Simulation summary

[PBEsol ΔSCF on r2SCAN+rVV10 geometries] α-cristobalite SiO2 (101) with silanol number αOH = 4.9 nm⁻² (single silanols), C atom (in C6H19BHfN3O2; bonded to 3 H and N; one of 6 alike) of the adsorbed product of the step B-O-H* + Hf(NMe2)4 → B-O-Hf(NMe2)3* + HNMe2 (earlier: BCl3 binds at O-H and loses Cl as HCl, then H2O replaces the grafted group's Cl with OH, releasing HCl (twice)), coverage 0.61 per nm² (remark: not checked against measurements; the product may have lower forms): carbon 1s core-electron binding-energy shift relative to C bonded to 3 H and N in gaseous Hf(NMe2)4, averaged over 8 such atoms = -0.15 eV
[PBE0-D3(BJ) on r2SCAN+rVV10 geometries] amorphous InGaZnO4, reaction Ga-O + H2O → Ga-OH + H-O of one molecule with one Ga-O bond, at one 1.84 Å bond picked for a low transition state and for a low product, with the attacked Ga bonded to 4 O, and the leaving O to 2 Ga and 1 Zn at angles of 111° and 123° to the bond (remark: a learned potential made the glass; the molecule splits at another bond first; the attacked bond doesn't fully break): computed Γ-point band gap of the product supercell = 3.36 eV